Crystal, System, Method, Remark, Result
the aqueous oxidation of the Si-Si bond of SiH(GeH3)2-SiH3 (a cluster model of SiGe) by H2O2, "3 further explicit waters, etchant at 1 mol/L, one-step oxidation", ωB97M-V/SMD//B3LYP-D4, this method missed its lab check; the change with temperature is unreliable, "Gibbs energy barrier at 80 °C (largest rise from the reactants or any minimum reached first) 145.6 kJ/mol; log10 of the Eyring rate per bond in s⁻¹ (80 °C, 1 mol/L of etchant) -8.7"
aqueous cleavage of the Si-O bond of Si(OH)2-O in the ring Si(OH)2O(SiH2O)4 (a cluster model of SiO2) by HF with H3O⁺, "reactants plus 3 explicit H2O, preformed etchant complex conc. 1 M, associative mechanism", ωB97M-V/SMD//B3LYP-D4, this method missed its lab check; the change with temperature is unreliable, "Gibbs energy barrier at 80 °C (largest rise from the reactants or any minimum reached first) 73.6 kJ/mol; log10 of the Eyring rate per bond in s⁻¹ (80 °C, 1 mol/L of preassociated etchant) 2.0"
Si–Ge bond cleavage in Si(GeH3)F2-GeH3 (a cluster model of SiGe) by OH⁻ in aqueous solution, "plus 3 explicit H2O, etchant conc. 1 M, proceeding associatively", ωB97M-V/SMD//B3LYP-D4, "this method missed its lab check; the change with temperature is unreliable; rough, as its top isn't a saddle; ωB97M-V's barriers for Ge and SiGe are far above those from measured etch rates", "Gibbs energy barrier at 80 °C (largest rise from the reactants or any minimum reached first) 49.2 kJ/mol; log10 of the Eyring rate per bond in s⁻¹ (80 °C, 1 mol/L of etchant) 5.6"
"wet-etch step in which aqueous NH2OH, reacting through its O, breaks the Ga-O bond of Ga(OH)2(H2O)-OGa(OH)2(H2O) (cluster model for Ga2O3)", "3 added explicit waters, c(etchant) = 1 mol/L, via initial addition of the new group to the metal", ωB97M-V/SMD//B3LYP-D4, "this method missed its lab check; the change with temperature is unreliable; the metal has fewer neighbors than in many solids, so may react far more easily than its film; the metal may hold too few waters; ωB97M-V's barriers on metals are below measured ones; forms with a further bridge, which can be much lower, were left out", "Gibbs energy barrier at 80 °C (largest rise from the reactants or any minimum reached first) 36.6 kJ/mol; log10 of the Eyring rate per bond in s⁻¹ (80 °C, 1 mol/L of etchant) 7.5"
cleavage of the Ge–O bond of Ge(OH)3-OH by HF in the presence of H3O⁺ in water, "reactants plus 3 explicit H2O, preformed etchant complex conc. 1 M, associative mechanism", ωB97M-V/SMD//B3LYP-D4, this method missed its lab check; the change with temperature is unreliable, "Gibbs energy barrier at 80 °C (largest rise from the reactants or any minimum reached first) 48.1 kJ/mol; log10 of the Eyring rate per bond in s⁻¹ (80 °C, 1 mol/L of preassociated etchant) 5.7"
B-O bond breaking by aqueous H3PO4 etchant in a B(OH)2-OSi(OH)3 cluster model of BSG (borosilicate glass), "plus 2 explicit H2O, etchant conc. 1 M, proceeding associatively", ωB97M-V/SMD//B3LYP-D4, this method missed its lab check; the change with temperature is unreliable, "Gibbs energy barrier at 80 °C (largest rise from the reactants or any minimum reached first) 65.8 kJ/mol; log10 of the Eyring rate per bond in s⁻¹ (80 °C, 1 mol/L of etchant) 3.1; Gibbs energy barrier at 160 °C (largest rise from the reactants or any minimum reached first) 82.5 kJ/mol; log10 of the Eyring rate per bond in s⁻¹ (160 °C, 1 mol/L of etchant) 3.0"
ethylenediamine-promoted hydrolytic cleavage of the Si–N bond of Si(NH2)3-N(SiH3)2 (a cluster representing silicon nitride) in water, "plus 3 explicit H2O, etchant conc. 1 M, proceeding associatively", ωB97M-V/SMD//B3LYP-D4, "this method missed its lab check; the change with temperature is unreliable; probably overstates the barrier, as another protonated group would leave first; ωB97M-V's Si-N barriers are far below those from measured etch rates", "Gibbs energy barrier at 80 °C (largest rise from the reactants or any minimum reached first, even off the path) 90.5 kJ/mol; log10 of the Eyring rate per bond in s⁻¹ (80 °C, 1 mol/L of etchant) -0.5"
aqueous cleavage of the Sb-O bond of Sb(OH)2-OSb(OH)2 (a cluster model of the native oxide of a III-V compound of Sb) by HF, "plus 3 explicit H2O, etchant conc. 1 M, proceeding associatively", ωB97M-V/SMD//B3LYP-D4, this method missed its lab check; the change with temperature is unreliable, "Gibbs energy barrier at 80 °C (largest rise from the reactants or any minimum reached first, even off the path) 50.4 kJ/mol; log10 of the Eyring rate per bond in s⁻¹ (80 °C, 1 mol/L of etchant) 5.4"
the aqueous cleavage of the Si-O bond of Si(OSiH3)F2-OSiH3 (a cluster model of SiO2) by water (helped by NH4⁺), "3 further explicit waters, etchant at 1 mol/L, associative path", ωB97M-V/SMD//B3LYP-D4, this method missed its lab check; the change with temperature is unreliable, "Gibbs energy barrier at 80 °C (largest rise from the reactants or any minimum reached first) 66.9 kJ/mol; log10 of the Eyring rate per bond in s⁻¹ (80 °C, 1 mol/L of etchant) 3.0"
attack of HF2⁻ in water that breaks the Si-Si dimer bond (SiF-Si) of a nine-atom Si(100) cage capped with H (a silicon cluster model), "plus 3 explicit H2O, etchant conc. 1 M, proceeding associatively", ωB97M-V/SMD//B3LYP-D4, this method missed its lab check; the change with temperature is unreliable, "Gibbs energy barrier at 80 °C (largest rise from the reactants or any minimum reached first) 68.7 kJ/mol; log10 of the Eyring rate per bond in s⁻¹ (80 °C, 1 mol/L of etchant) 2.7"
reaction in which aqueous F⁻ cleaves the Si-H bond of SiF3-H, "plus 3 explicit H2O, etchant conc. 1 M, proceeding associatively", ωB97M-V/SMD//B3LYP-D4, this method missed its lab check; the change with temperature is unreliable, "Gibbs energy barrier at 80 °C (largest rise from the reactants or any minimum reached first) 79.3 kJ/mol; log10 of the Eyring rate per bond in s⁻¹ (80 °C, 1 mol/L of etchant) 1.1"
"Si(CH3)3–OH + HF (aqueous Si–O cleavage, low-k organosilicate cluster model)", "3 additional explicit water molecules, 1 M etchant, direct pathway without adduct formation", ωB97M-V/SMD//B3LYP-D4, this method missed its lab check; the change with temperature is unreliable, "Gibbs energy barrier at 80 °C (largest rise from the reactants or any minimum reached first) 105.5 kJ/mol; log10 of the Eyring rate per bond in s⁻¹ (80 °C, 1 mol/L of etchant) -2.7"
the aqueous cleavage of the Si-N bond of Si(NHSiH3)3-NH2 (a cluster model of silicon nitride) by F⁻, "3 further explicit waters, etchant at 1 mol/L, associative path", ωB97M-V/SMD//B3LYP-D4, this method missed its lab check; the change with temperature is unreliable; ωB97M-V's Si-N barriers are far below those from measured etch rates, "Gibbs energy barrier at 80 °C (largest rise from the reactants or any minimum reached first) 71.0 kJ/mol; log10 of the Eyring rate per bond in s⁻¹ (80 °C, 1 mol/L of etchant) 2.4"
the aqueous cleavage of the Hf-O bond of Hf(OH)3-OHf(OH)3 (a cluster model of HfO2) by F⁻, "1 further explicit water, etchant at 1 mol/L, a path on which the metal first binds the new group", ωB97M-V/SMD//B3LYP-D4, "this method missed its lab check; the change with temperature is unreliable; the metal has fewer neighbors than in many solids, so may react far more easily than its film; the metal may hold too few waters; with so few waters the separated reactants lie too high, so the etchant seems too reactive; ωB97M-V's barriers on metals are below measured ones; forms with a further bridge, which can be much lower, were left out", "Gibbs energy barrier at 80 °C (largest rise from the reactants or any minimum reached first) 65.3 kJ/mol; log10 of the Eyring rate per bond in s⁻¹ (80 °C, 1 mol/L of etchant) 3.2"
the aqueous cleavage of the Si-O bond of Si(OSiH3)2Cl-OSiH3 (a cluster model of SiO2) by HF, "3 further explicit waters, etchant at 1 mol/L, associative path", ωB97M-V/SMD//B3LYP-D4, this method missed its lab check; the change with temperature is unreliable, "Gibbs energy barrier at 80 °C (largest rise from the reactants or any minimum reached first) 64.4 kJ/mol; log10 of the Eyring rate per bond in s⁻¹ (80 °C, 1 mol/L of etchant) 3.3"